Formula  Symmetry  System  Theory  Remark  Result
hydroxylated m-HfO2(001) with 7.6 bridging OH per nm²  -  reaction O-H* + O-SiH(NMe2)2* → (O)2SiH(NMe2)* + HNMe2 (later ligand exchange; following O-H* + SiH(NMe2)3 → O-SiH(NMe2)2* + HNMe2; the grafted Si is bonded to one O of the surface), calculated in a cell of 1.06 square nanometers  r2SCAN+rVV10  -  highest occupied level of the slab (before the step, relative to vacuum) -5.28 eV; lowest unoccupied level of the slab (before the step, relative to vacuum) -1.64 eV; change in the cell's outward dipole (at the transition state, from the surface before the step) -0.16 e Å
aluminium trifluoride  -  F primary knock-on atom (PKA), α-AlF3, 2-fold coordinated by Al, 176-atom supercell at 0 K, recoil along [0.7 0.3 -1 0.95], 28° from the nearest bond direction, impact parameter 0.8 Å to the F atom 5.0 Å ahead, single trajectory at 42.8 eV recoil energy  r2SCAN molecular dynamics  -  number of vacant Al sites left 0.00; number of vacant F sites left 1; number of atoms left out of place (interstitial, shifted or on another element's site) 2; number of atoms that took a like atom's site 0.00; final distance of the struck atom from its site 4.0 Å
surface reaction TaBr5* → TaBr4* + Br* over Al-terminated Al3Ta(110) with a preadsorbed Br density of 7.2 per nm²  -  1.4 nm² of surface per periodic cell  rev-vdW-DF2  this method missed its lab check on clean surfaces' barriers; the layer has a lower arrangement that the search missed; the surface itself rearranges; the layer rearranges into a higher form than its reference, and a lower one may exist; may include a further rebuilding of the surface; only an estimate, as no saddle converged; it binds differently on the clean surface  energy of the transition state less that on the clean surface, both relative to the gas 2.70 eV
HfF4(-111)  -  reaction Hf* + 4 F* + 2 Ga(NMe2)3(g) → Hf vacancy + HfF2(NMe2)2(g) + 2 GaF(NMe2)2(g) at a top Hf atom (originally bonded to 6 F), simulation cell with a 1.78 nm² cross-section parallel to the surface  r2SCAN+rVV10  this method missed its lab check on which materials etch  overall reaction energy per atom removed 3.75 eV
tetragonal moly disilicide  I4/mmm, no. 139  Ca on the Si site (CaSi), chemical-potential range limited by precipitation of the pure elements or by vacancies forming spontaneously, without other compounds as competing phases  RPBE on r2SCAN geometries  not checked against measurements; may not be converged with the cell's size  solution energy (Mo-rich, Ca from bulk Ca) 2.88 eV; solution energy (Si-rich, Ca from bulk Ca) 3.57 eV
rs-GaN with 4.17 cation% Ca and 4.17 cation% Sn  -  stress-free, Ga44Ca2Sn2N48 SQS supercell, one configuration  DFT (LDA)  the same calculation in HSE06 missed its lab check  calculated band gap (counting any defect levels) 0.37 eV
alpha-quartz SiO2  P3221  Hf on Si's site next to Zr on Si's site, charge +1, spin 1/2, about C1 symmetry, nucleus: Si with 4 O at 1.61 Å, 4.21 Å from the atom with the most spin  DFT-HSE06  the isotropic part lacks core polarization  isotropic ²⁹Si hyperfine coupling a -0.73 MHz; axial ²⁹Si hyperfine coupling b (A∥ = a + 2b) -0.26 MHz
missing O atom near the interface of a HfSiO4 film on Si(001)  -  a-HfSiO4 on the top Si(001) face, 0.8 Å into the HfSiO4 from interface 1, site coordination 2 Si  HISS  one site in one model; a nearby site is lower; a lower state of another sort isn't counted; a lower structure may be missing; the same calculation in HSE06 missed its lab check  effective correlation energy U (charge +1) -0.40 eV
cubic wolfram  Im-3m, no. 229  kink in the [1-11]-directed step bounding the (110) terrace, unreconstructed, from vicinal (17 14 -5), kink spacing 11.8 Å, terrace width 9.2 Å, averaged over W atoms with coordination number 12 (cutoff 3.28 Å)  DFT-PBEsol  -  outward displacement from the bulk site (normal to the vicinal surface) 0.04 Å; mean change in its bond lengths from the bulk -0.3 %; centre of its occupied d states (relative to the Fermi level) -2.66 eV
amorphous In-Ga-Zn oxide (In:Ga:Zn = 5:1:3)  -  O atom (neighbours Zn at 1.93 Å (which has 3 O), Zn at 2.05 Å (5 O), Ga at 2.06 Å (5 O), In at 2.19 Å (5 O); 2.49 Å from the defect) at an O vacancy holding one H (charge +1; as H on metal; the missing O was bonded to 1 In, 1 Ga and 1 Zn; nearest metals Ga at 1.7 Å, Zn at 1.8 Å, In at 2.3 Å, Zn at 3.4 Å and In at 3.5 Å)  HSE06 ΔSCF on r2SCAN geometries  not checked against measurements; a learned potential made the glass; without the cell's charged background, about 0.2 eV higher per unit of positive charge  core-level O 1s binding-energy shift (relative to its element's mean in the defect-free film) 0.12 eV
cubic indium monophosphide  F-43m, no. 216  O_P at the P core of the 90° Shockley partial dislocation, Burgers vector 1/6⟨112⟩, line along ⟨110⟩, glide plane (111), core structure: glide set, with the double-period reconstruction, one defect per 16.7 Å of line  DFT-r2SCAN  this method missed its lab check in Si; includes the potential of a charged line, which depends on the cell  binding energy to the dislocation (positive if they attract, Fermi level 0.49 eV above the valence band) 1.20 eV; binding energy to the dislocation (positive if they attract, Fermi level 1.03 eV above the valence band) 2.11 eV
zinc-blende GaAs  F-43m  Pd on Ga's site, charge 0, spin 3/2, about Td symmetry, nucleus: Ga with 4 As at 2.45 Å, 6.94 Å from the atom with the most spin, mean of 12 alike  DD-PBE0 on HSE06 geometries  the ground state is unsure; the isotropic part lacks core polarization  isotropic ⁶⁹Ga hyperfine coupling a -2.44 MHz; axial ⁶⁹Ga hyperfine coupling b (A∥ = a + 2b) -0.07 MHz
hydroxylated α-Al2O3 (0001) facet with bridge-bonded OH at a surface concentration of 15.3/nm²  -  surface O atom (bonded to 2 Al; accepting an H bond from F, accepting an H bond from O; level with the adsorbate-free surface's top heavy atom) beside reacted atomic F (turned into HF (with H from the slab, with no bond to the surface)), adsorption density 0.73 nm⁻²  r2SCAN on r2SCAN+rVV10 geometries  other products may be lower; less sure, as electrons probably drifted into a level that the hole pulls down  Bader charge of O (with the core hole, counting its charge) -0.88 e; local spin moment of O (with the core hole) 0.02 μB
gas-phase ion-pair formation e⁻ + P(OH)(OiPr)2 → P(OH)(OiPr)⁺ + OiPr⁻ + e⁻  -  -  B2GP-PLYP-D3(BJ)//ωB97X-D3(BJ)  not checked against measurements  thermochemical threshold energy at 0 K 8.69 eV
hydrolytic cleavage of Si-O in Si(OH)2F-OH facilitated by H3PO4, in water  -  3 added explicit waters, c(etchant) = 1 mol/L, along the associative path  PBE0-D3(BJ)/SMD//B3LYP-D4  this method missed its lab check  Gibbs energy barrier at 25 °C (largest rise from the reactants or any minimum reached first) 51.7 kJ/mol; log10 of the Eyring rate per bond in s⁻¹ (25 °C, 1 mol/L of etchant) 3.7
wurtzite AlN  P63mc  Sb on N's site, charge +3, spin 3/2, about C3v symmetry, nucleus: Al with 4 N at 1.84 to 1.96 Å and 1 Al at 2.55 Å, 4.62 Å from the atom with the most spin, mean of 3 alike  PBEsol on HSE06 geometries  the ground state is unsure; the isotropic part lacks core polarization  isotropic ²⁷Al hyperfine coupling a 4.36 MHz; axial ²⁷Al hyperfine coupling b (A∥ = a + 2b) 1.03 MHz